Simulation summary

1. a-SiO2 with a surface OH coverage of 4.1 per nm², tetrakis(dimethylamido)hafnium adsorbed on a full inhibitor layer of butyltrihydroxysilane (bound by Si(nBu)(OH)3 + H* → SiC4H11O2* + H2O; 2.8 per nm²), 1.45 nm² of surface per supercell: r2SCAN+rVV10 (remark: not checked against measurements; one patch of a glass that a learned potential made; the slab has a lower form) adsorption energy for molecular (undissociated) adsorption, negative if favorable -1.40 eV